Computed values

Formula; Symmetry; Case; Functional; Result; lab value
Rb4K4Se3S; Pm; -; MACE-MPA-0 (machine-learned potential); cell volume per atom 35.9 A^3/atom; -
rock-salt ZnO; Fm-3m; +1.5% biaxial strain in the (110) plane; r²SCAN; calculated electronic band gap 1.36 eV; unstrained ZnO (wurtzite, P63mc): band gap 3.35 eV (300 K, direct)